low-density a-InGaZnO4 (ρ = 5.24 g/cm³), In atom (bonded to 5 O; 3.69 Å from the defect) at an O vacancy (charge +2; the missing O was bonded to 1 In and 2 Ga; nearest metals Ga at 1.9 Å, Ga at 2.2 Å, In at 2.7 Å, Ga at 3.2 Å and Zn at 3.5 Å)
functional: r2SCAN
remark: such values missed their lab check, which had only other elements; a learned potential made the glass
quadrupole coupling C_Q of ¹¹⁵In: 172 MHz
field-gradient asymmetry η: 0.72